DFT results

- interstitial Cu atom in amorphous hydrogenated silicon carbonitride, a-SiCN:H, containing 21 at.% H, charge state 0, averaged over the lowest-energy site in each cell: DD-PBE0 on r2SCAN geometries (remark: not checked against measurements; the glass is a bond-switching model; charge or spin leaves the guest in some cells; the guest binds to a flaw of the glass in some cells; the glass settled further in some cells) solution energy (against a free Cu atom) -2.42 eV
- TiSi$_{2}$ (Fddd), Zn$_{Si}$, rich limits from the elemental reference phases or the onset of spontaneous vacancy formation, neglecting secondary compound phases: RPBE on r2SCAN geometries (remark: not checked against measurements) solution energy (Ti-rich, Zn from bulk Zn) 0.29 eV, solution energy (Si-rich, Zn from bulk Zn) 1.06 eV
- interstitial Ga atom in amorphous hydrogenated silicon carbonitride, a-SiCN:H, containing 21 at.% H, charge state 0, averaged over the lowest-energy site in each cell: PBEsol on r2SCAN geometries (remark: not checked against measurements; the glass is a bond-switching model; the guest binds to a flaw of the glass in some cells; the glass settled further in some cells) solution energy (against bulk Ga) 0.22 eV, solution energy (against a free Ga atom) -2.85 eV
- Ta2C (P-3m1), interstitial Ag: optB86b-vdW on r2SCAN geometries (remark: not checked against measurements; a lower, disordered structure isn't counted) solution energy (against bulk Ag) 8.06 eV
- porous organosilicate glass (SiCOH) with two methyl groups to three Si (modelled as Si27C18O45H54), one CO molecule, at one cell's lowest site, centred 2.96 Å from the nearest atom of the undisturbed glass, closest contact O to H 2.93 Å: r2SCAN+rVV10 (remark: not checked against measurements; the glass is a bond-switching model) solution energy (from the free gas, negative if bound) -0.21 eV, zero-point correction to the solution energy 0.02 eV
- W (Im$\bar{3}$m), Ti$_{W}$: optB86b-vdW on r2SCAN geometries (remark: not checked against measurements) solution energy (against bulk Ti) -0.88 eV
- Al$_{3}$Sc (Pm$\bar{3}$m), Rh$_{Sc}$: PBEsol on r2SCAN geometries (remark: not checked against measurements) solution energy (against bulk Rh and bulk Sc) 1.02 eV
- extra In atom in OSG (SiCOH) with a CH3:Si ratio of 1:3, charge state 0, averaged over the lowest-energy site in each cell: PBEsol on r2SCAN geometries (remark: not checked against measurements; the glass is a bond-switching model) solution energy (against bulk In) 2.41 eV, solution energy (against a free In atom) -0.31 eV
- CoSi$_{2}$ (Fm$\bar{3}$m), Li$_{Co}$: RPBE on r2SCAN geometries (remark: not checked against measurements) solution energy (against bulk Li and bulk Co) 2.29 eV
- Au interstitial in a-As$_{2}$Se$_{3}$, charge state 0, averaged over the lowest-energy site in each cell: HSE06 on r2SCAN geometries (remark: not checked against measurements; a learned potential made the glass; the guest binds to a flaw of the glass in some cells; charge or spin leaves the guest in some cells) solution energy (against a free Au atom) -2.34 eV
- Cu interstitial in a-LaAlO$_{3}$, defect charge -1, E$_{F}$ at mid-gap, mean over cells (lowest-energy site in each): DFT-r2SCAN (remark: not checked against measurements; a learned potential made the glass) solution energy (against bulk Cu) 3.30 eV, solution energy (against a free Cu atom) -0.60 eV
- WSi$_{2}$ (I4/mmm), Ni$_{Si}$: PBEsol on r2SCAN geometries (remark: not checked against measurements; may not be converged with the cell's size) solution energy (against bulk Ni and bulk Si) 1.22 eV
- one In atom inserted into a silicon-rich a-SiN:H network containing 13% hydrogen, charge state 0, averaged over the lowest-energy site in each cell: DFT-r2SCAN (remark: not checked against measurements; the glass is a bond-switching model; charge or spin leaves the guest in some cells) solution energy (against bulk In) 1.65 eV, solution energy (against a free In atom) -0.74 eV
- Cu (Fm$\bar{3}$m), F$_{i}$, minimum-energy position, for HF decomposing to dissolved F and free H$_{2}$: PBEsol on rescaled r2SCAN geometries (remark: not checked against measurements) solution energy (without zero-point energy) 3.44 eV, solution energy (with zero-point energy from r2SCAN) 3.39 eV
- Ni$_{2}$Al$_{3}$ (P$\bar{3}$m1), H at a vacancy trap on the Ni sublattice, H coordinated by 2 Al, vacancy formation energy included, H referenced to H$_{2}$ gas and removed Ni to elemental Ni: DFT-r2SCAN (remark: not checked against measurements) solution energy (without zero-point energy) 2.20 eV, solution energy (with zero-point energy) 2.21 eV
- a-SiBCN (8 at.% H, Si$_{28}$B$_{24}$N$_{54}$C$_{8}$H$_{10}$ supercell), one Ne atom, most favorable site in one cell, center to nearest glass atom 2.57 Å before insertion, shortest contact after insertion 2.58 Å for Ne–H: r2SCAN on r2SCAN+rVV10 geometries (remark: not checked against measurements; the glass is a bond-switching model) solution energy (from the free gas, negative if bound) -0.06 eV